Computed values

According to PET-OMat-S (machine-learned potential), a Li dopant on a Mg site in ordered Rb0.5Na0.5MgBi (space group P4mm) (substitution level 1/8) has a ΔE_sub of 0.04 eV.
According to GGA-PBEsol, Ga substituting for Zn in Rb2ZnAsH (space group P21/m) (1 in 6) has a ΔE_sub of 0.55 eV.
According to r²SCAN-L, a Cd dopant on a Mg site (site 1 of 2) in Mg2La (space group P6_3/mmc) (substitution level 1/24) (remark: doubtful: it includes the strain energy of another functional's geometry) has a ΔE_sub of -0.37 eV.
At the BEEF-vdW level, a P dopant on a Ge site (site 1 of 3) in Si8C5Ge3 (space group Cm) (substitution level 1/6) (remark: doubtful: it includes the strain energy of another functional's geometry) shows a ΔE_sub of -0.74 eV.
At the mBEEF level, a Nb dopant on a Zr site (14-fold site) in Zr3Sb4 (space group I4/mmm) (substitution level 1/15) (remark: doubtful: it includes the strain energy of another functional's geometry) shows a ΔE_sub of 1.50 eV.
According to LDA, In substituting for Au in Sc2AuAl3 (space group R-3m) (1 in 8) (remark: doubtful: it includes the strain energy of another functional's geometry) has a ΔE_sub of 1.39 eV.
According to r²SCAN, a Sb dopant on a Si site in Mg2YSi2 (space group P2/m) (substitution level 1/12) has a ΔE_sub of 0.33 eV.
At the SevenNet-0 (machine-learned potential) level, Mg substituting for Pb in Th5Pb3 (space group P63/mcm) (1 in 12) shows a ΔE_sub of 0.89 eV.
At the PET-OMat-S (machine-learned potential) level, Zr substituting for Ta in TiTa2Mo (space group Immm) (1 in 18) shows a ΔE_sub of 0.47 eV.
At the GGA-PBEsol level, a Hg dopant on an Al site (site 2 of 2) in ordered Sc0.4Ga0.2Al0.4N (space group R3m) (substitution level 1/8) (remark: doubtful) shows a ΔE_sub of 7.41 eV.
At the PET-OMat-S (machine-learned potential) level, a Rh dopant on an Ir site (site 1 of 3) in Y2Ir4NiGa3 (space group C222) (substitution level 1/12) shows a ΔE_sub of -0.30 eV.
At the GGA-PBEsol level, a Lu dopant on a La site (next to 4 Ag and 8 Si) in La2AgSi3 (space group Fmmm) (substitution level 1/8) shows a ΔE_sub of 0.65 eV.
According to r²SCAN+rVV10+SOC, an Ir dopant on a Si site in ZrNi2Si2 (space group I4/mmm) (substitution level 1/10) has a ΔE_sub of 1.91 eV.
At the r²SCAN level, a vanadium dopant on a Hf site in ordered Hf1.5Zr0.5C (space group R-3m) (substitution level 1/12) shows a ΔE_sub of 0.94 eV.
At the MACE-MPA-0 (machine-learned potential) level, a P dopant on a Se site in ordered CdSe0.125Te0.875 (space group P3m1) (substitution level 1/4) shows a ΔE_sub of 1.26 eV.
According to r²SCAN+SOC, a La dopant on a Ca site in Ca2Ni4InSb3 (space group C222) (substitution level 1/6) (remark: doubtful: it includes the strain energy of another functional's geometry) has a ΔE_sub of -0.93 eV.
According to LDA, a Li dopant on a W site in 2H-WS2 (substitution level 1/8) (remark: doubtful) has a ΔE_sub of 4.13 eV.
At the TM level, a Lu dopant on an Y site (7-fold site) in Y4Ir2Pd (space group R-3m) (substitution level 1/16) (remark: doubtful: it includes the strain energy of another functional's geometry) shows a ΔE_sub of -0.16 eV.
According to HSE, a Ga dopant on an Al site (next to 4 P) in ordered AlP0.75As0.25 (space group P-4m2) (substitution level 1/16) has a ΔE_sub of 0.45 eV.
According to r²SCAN, a W dopant on a Nb site in Nb2Ni9Cu (space group P4/mmm) (substitution level 1/8) has a ΔE_sub of 0.91 eV.
At the optB86b-vdW level, a Nb dopant on a Mo site in Ti3MoRuCo (space group P4mm) (substitution level 1/4) (remark: doubtful: it includes the strain energy of another functional's geometry) shows a ΔE_sub of 0.41 eV.
At the HSE level, a Pb dopant on a Si site (next to 3 Ge and 1 Sn) in Sn5Ge4Si3 (space group P3m1) (substitution level 1/9) (remark: doubtful: it includes the strain energy of another functional's geometry) shows a ΔE_sub of -0.12 eV.
At the TM level, a Nb dopant on a Hf site (site 2 of 3) in ordered Hf1.5Ti1.5CN2 (space group P3m1) (substitution level 1/12) (remark: doubtful: it includes the strain energy of another functional's geometry) shows a ΔE_sub of 1.33 eV.
According to r²SCAN, a Cu dopant on a W site in orthorhombic WP2 (substitution level 1/12) has a ΔE_sub of 2.59 eV.